{"compound": "BaZrTeO6", "space_group": "P-31c", "method": "r2SCAN", "energy of formation [eV/atom]": -2.56}
{"compound": "cubic CdF₂", "method": "a fit to the RPA's screening (on r²SCAN's bands)", "inverse range of the screening [Å⁻¹]": 1.48}
{"compound": "NiVO4", "space_group": "C2/c", "method": "r²SCAN+U", "volume [Å³/atom]": 11.2}
{"compound": "Gd3GaO6", "space_group": "Cmc21", "method": "HSE06", "free path beyond which half of the heat is carried at 300 K by the Boltzmann equation in HSE06 [nm]": 48.8, "share of the heat-carrying phonons' scattering that is by four-phonon collisions at 300 K by the Boltzmann equation in HSE06 [%]": 6.9}
{"compound": "Ca2MoO5", "space_group": "C2", "method": "r²SCANh", "static permittivity": 9.4}
{"compound": "Sc₄O (scandium oxide)", "space_group": "Cmce", "method": "r²SCAN+rVV10", "energy of formation [eV/atom]": -1.29}
{"compound": "ScInTe₃ (scandium indium telluride)", "space_group": "Cmc2₁", "method": "G₀W₀@r²SCAN", "complexity factor of the holes by G0W0": 1.2, "hole mass by G0W0, in the lightest direction [mₑ]": 0.27, "hole mass by G0W0, in the heaviest direction [mₑ]": 1.97, "assured complexity factor of the holes by G0W0": 1.2, "assured density-of-states mass of the holes by G0W0 [mₑ]": 0.56}
{"compound": "spinel ZnIn₂O₄", "method": "the Bethe-Salpeter equation (on r²SCAN's bands)", "binding energy of the lowest singlet exciton by the Bethe-Salpeter equation [eV]": 0.173, "height of the lowest singlet exciton above the lowest triplet [meV]": 10.2, "separation of the lowest singlet from the first that isn't dark [meV]": 152}